{"compound": "In2O3 (amorphous)", "system": "O atom (bonded to 3 In at 2.00 to 2.11 Å), defect-free, quenched sample 7", "method": "LAK on r2SCAN geometries", "remark": "such values missed their lab check; a learned potential made the glass", "quadrupole coupling C_Q of ¹⁷O [MHz]": 4.77}
{"compound": "the aqueous cleavage of the Si-N bond of Si(NHSiH3)(NH2)2-NHSiH3 (a cluster model of silicon nitride) by HO2⁻ (keeping its O-O bond)", "system": "3 further explicit waters, etchant at 1 mol/L, associative path", "method": "ωB97M-V/SMD//B3LYP-D4", "remark": "this method missed its lab check; ωB97M-V's Si-N barriers are far below those from measured etch rates", "Gibbs energy barrier at 25 °C (largest rise from the reactants or any minimum reached first) [kJ/mol]": 57.1, "log10 of the Eyring rate per bond in s⁻¹ (25 °C, 1 mol/L of etchant)": 2.8, "log10 of the second-order Eyring rate constant per bond in L mol⁻¹ s⁻¹ (25 °C, dilute limit)": 2.8}
{"compound": "B-niobium pentoxide", "system": "Fe interstitial defect (Fe(i)), in the growth that favours it most, with chemical potentials relative to the elements of 0 eV for Fe", "method": "r2SCAN with HSE06 band edges", "remark": "a lower state may be missing; an unsure finite-size correction; not checked against measurements", "formation energy with Fermi level at valence band top (charge +6) [eV]": -10.44, "formation energy with Fermi level at valence band top (charge +5) [eV]": -11.37}
{"compound": "hydroxylated h-La2O3(0001) slab carrying 10.0 OH groups per nm²", "system": "band of the O-H stretch of weakly hydrogen-bonded OH bonded to three La (the lower in wavenumber of 2 such; one mode per cell) at the reacting site after the step O-HfCl3* + H2O → O-HfCl2(OH)* + HCl (earlier: HfCl4 binds at O-H and loses Cl as HCl), 1.2 nm² cell", "method": "GGA-PBEsol", "remark": "not checked against measurements; one of several forms of this termination; the product may have lower forms; rough, from few k-points", "infrared intensity (per cell, summed over both in-plane directions) [km/mol]": 390}
{"compound": "gaseous AsH2(CF3)", "system": "name: (trifluoromethyl)arsine", "method": "binary-encounter-Bethe (BEB) theory on G0W0 levels//ωB97X-D3(BJ)", "remark": "not checked against measurements", "electron energy at the peak of the ionization cross section [eV]": 92}
{"compound": "α-alumina", "space_group": "R-3c", "system": "interstitial O neighboring Ge substituting for Al (O(i)–Ge(Al)), charge 0, spin 1/2, about C1 symmetry, nucleus: O with 4 Al at 1.82 to 1.99 Å, 2.16 Å from the atom with the most spin", "method": "PBEsol on HSE06 geometries", "remark": "this charge is never the stable one", "isotropic ¹⁷O hyperfine coupling a [MHz]": -30.0, "axial ¹⁷O hyperfine coupling b (A∥ = a + 2b) [MHz]": -9.28, "quadrupole coupling eQVzz/h of ¹⁷O [MHz]": 1.82, "net spin on the atom (in its Voronoi cell) [electrons]": 0.054}
{"compound": "substitutional P_Si near the interface of HfO2 with an Si(001) substrate", "system": "8.5 Å into the Si from interface 1, the upper (001) face of Si against HfO2", "method": "TASK", "remark": "one site in one model; shallow levels aren't counted", "stable charge across the gap of Si [e]": 1}
{"compound": "ZrCl4 on GaAs(100)(2×2) terminated by As dimers carrying one H per dimer", "system": "coverage 0.78 per nm², intact", "method": "r2SCAN+rVV10", "shortest bond from adsorbate Zr to surface As [Å]": 2.80, "largest change in Zr-Cl bond length on adsorption [Å]": 0.122}
{"compound": "reaction H2* + Cl* → HCl* + H* on Ru/Si-terminated CsCl-type RuSi(110) precovered with 8.2 Cl per nm²", "system": "0.97 nm² cell", "method": "harmonic transition-state theory on r2SCAN+rVV10//rev-vdW-DF2", "remark": "the same calculation in rev-vdW-DF2 missed its lab check on clean surfaces' barriers; the surface itself rearranges; the layer rearranges into a lower form than its reference; the layer has a lower arrangement that the search missed; the layer rearranges into a higher form than its reference, and a lower one may exist; the search may have missed a lower arrangement of the layer", "log10 of the backward rate constant in s⁻¹ (300 °C, per site at unit coverages)": 1.8}
{"compound": "non-crystalline In–Ga–Zn oxide with [In]:[Ga]:[Zn] = 1:1:2", "system": "O atom (bonded to 1 Ga and 2 Zn at 1.82 to 1.95 Å), defect-free, quenched sample 8", "method": "LAK on r2SCAN geometries", "remark": "such values missed their lab check; a learned potential made the glass; the sign means little, as η is near 1", "quadrupole coupling C_Q of ¹⁷O [MHz]": 4.52}
{"compound": "interstitial Ir in phosphosilicate glass, one P to every eight Si", "system": "charge +3, mean over cells' lowest sites", "method": "r²SCAN", "remark": "the glass is a bond-switching model", "Bader charge of Ir [e]": 1.47, "net spin moment [μB]": 2}
{"compound": "GaP (F-43m) with S on 6.25% of the P sites (1.5×10²¹ cm⁻³)", "system": "periodic array of neutral dopants, at the undoped r2SCAN lattice, no spin-orbit coupling", "method": "LAK on r2SCAN geometries", "remark": "not checked against measurements; the sampled k-points may miss some valleys", "Fermi level above the conduction band edge (undoped host with as many electrons in jellium) [eV]": 0.306}
{"compound": "cubic TaC (tantalum carbide)", "space_group": "Fm-3m", "system": "P interstitial defect (P(i)), most stable site, P takes a site of C and pushes that atom out, P next to 1 C, host C displaced off the lattice sites, P taken from PH3 with release of H2", "method": "r2SCAN+rVV10 on rescaled r2SCAN geometries", "remark": "not checked against measurements; the small cell strains the interstitial, raising its energy", "solution energy (without zero-point energy) [eV]": 7.03, "solution energy (with zero-point energy from r2SCAN) [eV]": 6.88}
{"compound": "aluminum substituted on a Si site at the CSL interface between C54-type TiSi2(001) and Ta-terminated WC-type TaN(0001)", "system": "one solute atom per 1.38 nm², matched at 7:19 surface cells, rotated by 4.2°, TaN strained by -1.2% and -1.8%, with a the shortest axis and c the longest", "method": "r²SCAN", "remark": "this method missed its lab check; an idealized interface, with no sites tried inside the TaN; the host has moments that may be an artifact; the conductor would break within itself first", "Rice-Wang change in the work of separation per solute atom (negative if embrittling) (solute on the TaN fracture surface) [eV]": 0.01, "change in the work of separation per area (solute on the TaN fracture surface) [J/m²]": 0.00}
{"compound": "(101) face of alpha-cristobalite SiO2 carrying 4.9 hydroxyls per square nanometre as single silanols", "system": "O atom (in C4H12NO3Si; bonded to O and Si) of the adsorbed product of the step O-SiH2(NHtBu)* + O3 → O-SiH(NHtBu)(OOOH)* (earlier: SiH2(NHtBu)2 binds at O-H and loses NHtBu as tBuNH2), coverage 0.61 per nm²", "method": "r2SCAN on r2SCAN+rVV10 geometries", "remark": "the product may have lower forms; less sure, as electrons probably drifted into a level that the hole pulls down", "Bader charge of O (with the core hole, counting its charge) [e]": -0.45, "adsorbate's gain of Bader electrons with the core hole (which overstates the charge transfer)": 0.12}
{"compound": "Rh solute atom at the [1-10]-axis Σ3 symmetric tilt CSL boundary on the (111) plane of bcc Mo", "system": "substituting on the most open Mo site, one solute atom per 0.69 nm²", "method": "r²SCAN", "remark": "this method missed its lab check", "segregation energy from a substitutional site in bulk Mo (negative if bound) [eV]": -1.19}
{"compound": "the reaction SiH3CH3* → SiH2CH3* + H* on Si-terminated TaSi2(10-12) precovered with 7.9 CH3O per nm²", "system": "1.53 nm² cell", "method": "harmonic transition-state theory on r2SCAN+rVV10//rev-vdW-DF2", "remark": "the same calculation in rev-vdW-DF2 missed its lab check on clean surfaces' barriers; the surface itself rearranges; the layer rearranges into a lower form than its reference; an adsorbed state may be short-lived; it may split as it lands; the layer has a lower arrangement that the search missed; counts from the reactant's rearranged layer; the top may be too high, as its layer is in a higher form than the reactant's; the search may have missed a lower arrangement of the layer; may include a further rebuilding of the surface; the barrier may be far too high, as the top wasn't joined to the reactant; no saddle, as the path falls straight to the products", "log10 of the forward rate constant in s⁻¹ (200 °C)": 9.6, "log10 of the forward rate constant in s⁻¹ (300 °C)": 9.6, "log10 of the forward rate constant in s⁻¹ (400 °C)": 9.6}
{"compound": "extra Ag atom in OSG (SiCOH) with a CH3:Si ratio of 1:3", "system": "charge 0, mean over cells", "method": "r²SCAN", "remark": "not checked against measurements; the glass is a bond-switching model; a lower path may be missing", "barrier to migrate 10 Å from its lowest site [eV]": 0.42}
{"compound": "OH-terminated m-ZrO2(-111) (4.5 bridging OH nm⁻²)", "system": "surface O atom (bonded to 2 Zr, and to Zr of the adsorbate; 0.4 Å below the adsorbate-free surface's top heavy atom) beside the adsorbed product of the step (O)2Zr(NEtMe)2* + H2O → (O)2Zr(NEtMe)(OH)* + HNEtMe (earlier: Zr(NEtMe)4 binds at O-H and loses NEtMe as HNEtMe, then the grafted group loses NEtMe as HNEtMe to another O-H), coverage 0.75 per nm²", "method": "r2SCAN on r2SCAN+rVV10 geometries", "remark": "the product may have lower forms", "Bader charge of O (ground state) [e]": -1.29, "Bader charge of O (with the core hole, counting its charge) [e]": -0.80}
{"compound": "7.5 O/nm² adsorbed on the initially bare 4H-SiC (11-20) surface", "system": "1.07 nm² cell", "method": "HSE06//r2SCAN+rVV10", "remark": "a rebuilt layer, which a real surface needn't reach; r2SCAN+rVV10 missed its lab check on level shifts", "highest occupied level of the slab's upper half (relative to vacuum) [eV]": -5.96, "lowest unoccupied level of the slab's upper half (relative to vacuum) [eV]": -4.02}
{"compound": "OH-covered wurtzite ZnO(0001) with 5.6 bridging OH groups per nm²", "system": "reaction O-SnI3* + H2O → O-SnI2(OH)* + HI (co-reactant's ligand exchange; following O-H* + SnI4 → O-SnI3* + HI; the grafted Sn is bonded to two O of the surface; one surface proton has also moved), 1.08 nm² cell", "method": "r2SCAN+rVV10", "remark": "this method missed its lab check on barriers; other bonds change too; the barrier may be largely the molecule's release from another site; the polar slab has an unscreened field; the saddle may be that of another motion", "activation barrier (from the adsorbed state) [eV]": 2.86, "transition-state energy (relative to the separated reactants) [eV]": 1.49, "reverse barrier (from the adsorbed products) [eV]": 0.65}
{"compound": "HfZrO4 (HZO)", "space_group": "Pc", "system": "Y substituting for Zr neighboring N substituting for O (Y(Zr)–N(O)), polar orthorhombic phase, Hf and Zr in alternate (001) planes, charge 0, at a 3-fold site of O, C1 symmetry, local vibrational mode: the only one", "method": "HSE06 at r2SCAN's lattice", "remark": "its lab check passed, but had no case like this; may lie within the host's longitudinal optical band", "harmonic wavenumber [cm-1]": 868}
{"compound": "a bilayer of HfSSe (S-Hf-Se from the bottom) on SnS2 sliding from AbC AbC to AbC BcA stacking", "system": "sites lettered from the bottom, anions in capitals, strained to a common lattice", "method": "DFT-LDA", "remark": "not checked against measurements", "peak interlayer shear stress (out of AbC AbC stacking) [MPa]": 484}
{"compound": "pristine monoclinic HfO2(-111)", "system": "one impact of a neutral 25 eV Br atom, incident along the normal, on a line that passes 0.80 Å from O 1.2 Å below the top and 1.59 Å from Hf 1.2 Å below the top, slab at 0 K", "method": "RPBE on r2SCAN geometries", "remark": "not checked against measurements; one trajectory, not a mean", "lasting energy change (of the relaxed slab holding the Br and whatever left it, at rest, over the untouched slab and the free projectile) [eV]": -0.36}
{"compound": "amorphous InGaZnO4 with 6.9 OH per nm²", "system": "surface O atom (bonded to In, and to B of the adsorbate; 0.1 Å above the adsorbate-free surface's top heavy atom) beside the adsorbed product of the step O-BCl2* + H2O → O-BCl(OH)* + HCl (earlier: BCl3 binds at O-H and loses Cl as HCl), coverage 0.86 per nm²", "method": "r2SCAN ΔSCF on r2SCAN+rVV10 geometries", "remark": "its lab check passed, but had no case like this; one small patch, and a learned potential made the glass; the surface is metastable, as it has a lower form; the product may have lower forms", "core-level O 1s binding energy (from the vacuum level of the adsorbate-free surface, calibrated to one measured line) [eV]": 535.47, "core-level O 1s binding-energy shift (relative to the substrate's own line) [eV]": 0.93, "initial-state part of the O 1s shift (relative to the substrate's own line) [eV]": -0.20, "final-state (screening) part of the O 1s shift (relative to the substrate's own line) [eV]": 1.13}
{"compound": "lone Zr adatom on stepped Ti(0001) at the B step (triangular microfacet)", "method": "RPBE", "remark": "the same calculation in r2SCAN+rVV10 missed its lab check on barriers", "hopping barrier on the upper terrace [eV]": 0.012, "hopping barrier along the step's foot [eV]": 0.269, "barrier for descending the step by a hop, from its upper edge [eV]": 1.529, "Ehrlich-Schwoebel barrier by a hop (descent saddle less terrace saddle) [eV]": 1.392, "barrier for descending the step by exchange, from its upper edge [eV]": 0.345, "Ehrlich-Schwoebel barrier by exchange (descent saddle less terrace saddle) [eV]": 0.208}
{"compound": "TiN(001)/amorphous SiO2/TiN(001) with an excess of 1.7 O atoms nm⁻²", "system": "O atom (bonded to 2 Si at 1.57 to 1.59 Å with an angle of 154°; 2.5 Å from the defect's centre; 3.4 Å into the amorphous SiO2 from the electrode's outer plane) at interstitial O (1.8 Å into the amorphous SiO2 from the electrode's outer plane) in a stack", "method": "r2SCAN ΔSCF", "remark": "atoms' shifts narrowly missed their lab check; one small model of the interface; the oxide's binding energies are probably too high", "core-level O 1s binding energy (from the Fermi level, calibrated to one measured line) [eV]": 532.40}
{"compound": "cubic OsSi (osmium monosilicide)", "space_group": "Pm-3m", "system": "unsupported (111) film with a thickness of 2.97 nm, made, 35 atomic layers, both faces Si-terminated", "method": "r²SCAN", "remark": "not checked against measurements", "excess energy over the bulk crystal (0 K, surplus atoms referred to diamond Si) [eV/atom]": 0.078, "excess energy per nominal surface area (0 K, surplus atoms referred to diamond Si) [J/m²]": 1.46}
{"compound": "Si-Si bond cleavage in Si(SiH3)F2-SiH3 (a cluster model of silicon) by F⁻ in aqueous solution", "system": "4 further explicit waters, etchant at 1 mol/L, associative path", "method": "DLPNO-CCSD(T)/CBS//B3LYP-D4 plus ωB97M-V/SMD solvation", "remark": "this method missed its lab check; the change with temperature is unreliable", "log10 of the Eyring rate per bond in s⁻¹ (80 °C, 1 mol/L of etchant)": 2.3}
{"compound": "cubic RhAl (rhodium aluminide)", "space_group": "Pm-3m", "system": "vacancy-mediated Ga diffusion, on Rh's site, paired with a vacancy of Rh", "method": "RPBE on r2SCAN geometries", "remark": "not checked against measurements; an upper bound; activation energies built on it missed their lab check", "migration barrier (in all three dimensions) [eV]": 3.06, "top of the highest hop in which the guest moves (above the lowest guest-vacancy pair) [eV]": 0.88}
{"compound": "amorphous oxide of In and Zn in the atomic ratio 2:1", "system": "In atom (bonded to 6 O; to 5 O without the defect; 2.50 Å from the defect) at interstitial H (charge -1; as a hydroxyl; nearest metals Zn at 2.3 Å, In at 2.5 Å, In at 2.7 Å, In at 2.8 Å and In at 2.9 Å)", "method": "HSE06 on r2SCAN geometries", "remark": "such values missed their lab check, which had only other elements; a learned potential made the glass; it may ionize in a larger cell; metals trap two of the electrons, and in HSE06 such forms are almost never as stable as charge +1; the sign means little, as η is near 1", "quadrupole coupling C_Q of ¹¹⁵In [MHz]": 181}
{"compound": "substitutional Mn (Ni site) at the (111) twin boundary of NiSi in the MnP structure", "system": "0.88 solute atoms per nm²", "method": "r2SCAN + Landauer transport", "remark": "this method missed its lab check on pure metals' clean boundaries; what a magnetic solute adds depends strongly on the functional; may not be converged", "specific resistance of one spin channel alone (spin up) [fΩ m²]": 3.13, "specific resistance of one spin channel alone (spin down) [fΩ m²]": 3.36}